Calculated properties

DFT-PBEsol predicts that GaLiSbH [P3m1] (remark: without LO-TO splitting) has a highest phonon wavenumber at q = 0 (without LO–TO splitting) of 1578 cm^-1.

DFT-r2SCAN gives SnZn3TeSe3 [Pm] a heat of formation of -0.57 eV per atom.

BEEF-vdW predicts that Al<sub>2</sub>AgLiTeSe<sub>3</sub> [Cm] has a m<sub>e</sub>* of 0.20 mₑ.

rigid-ion Morse (force field) predicts that ZnGe<sub>4</sub>O<sub>9</sub> [C2] (remark: doubtful: it relaxed to a cell whose proportions differ from the given one's by over 8%) has a min. optical phonon freq. at Γ (imag. as negative) of -76.06 cm^-1.